Computed values

Formula, Space group, experiment, Method, Result
cubic titanium dioxide, "Fm-3m, no. 225", "TiO2 (rutile, P42/mnm): shear modulus 113.1 GPa, Poisson's ratio 0.27; TiO2 (tetragonal): Young's modulus 287 GPa (polycrystal, 293 K)", LDA+U, shear modulus (Hill average) 106.3 GPa; Young's modulus (Hill average) 283.1 GPa; energy relative to the P3121 structure -161.9 meV/atom; Poisson's ratio (Hill average) 0.332
PtPdSi2, "P2_1/m, no. 11", -, MACE-MPA-0 (machine-learned potential), shear modulus (Hill average) 65.70 GPa; Young's modulus (Hill average) 173.9 GPa